Calculations on the reaction C4H11OSi* + H2 → SiMe3(OMe) + H* at a full inhibitor layer of methoxytrimethylsilane (bound by SiMe3(OMe) → SiC4H11O* + ½ H2; 2.5 per nm²) on Ru (0001), bare (1.57 nm² supercell, gas pressure 10 Pa) with transition-state theory on r2SCAN+rVV10 (remark: this method missed its lab check on layers' densities and losses; a barrierless path may exist; a higher saddle may lie on the way; some of the layer's molecules broke further as it was packed) yield a log10 of the rate constant of the reverse reaction in s⁻¹ at 250 °C of 6.0 and a log10 of the reaction probability per impingement at T = 250 °C of -3.2.

Calculations on the reaction [C4H9S]* + ZrCl4 → Cl* + [C4H9S]ZrCl3 at a full inhibitor layer of butanethiol (bound by BuSH + OH* → C4H9S* + H2O; 3.3 per nm²), less one molecule per cell, on amorphous HfO2 film surface with an areal OH density of 6.7/nm² (supercell area of 1.19 nm²) with HSE06-D3(BJ)//r2SCAN+rVV10 (remark: not checked against measurements; from a constrained structure, not a true saddle; one patch of a glass that a learned potential made) yield an energy of the transition state with respect to the separated reactants of -1.39 eV and an activation barrier relative to the adsorbed state of 0.54 eV.

With RPBE//r2SCAN+rVV10, we obtain for H2 adsorbed on a full inhibitor layer of C6H6 (bound by C6H6 → C6H5* + ½ H2; 2.7 per nm²) on W (110), bare (supercell area of 1.48 nm²) (remark: r2SCAN+rVV10 missed its lab check on layers' densities and losses) an adsorption energy for molecular (undissociated) adsorption, negative if favourable of 0.06 eV.

Calculations on the reaction MoF6 → MoF4* + F* + F* (in which further bonds part too) on bare WC(0001), ending in W (0.88 nm² cell, gas at 10 Pa) with transition-state theory on r2SCAN+rVV10 (remark: this method missed its lab check on sticking probabilities; a higher saddle may lie on the way; an upper limit; no saddle was found; other bonds change too) yield a log10 of the reaction probability per impingement at T = 250 °C of 0.0.